compound, space group, functional, density of states within about 0.2 eV of the Fermi level [states/eV per atom]
Ca2Rh2Zn, #15, r2SCAN meta-GGA, 0.579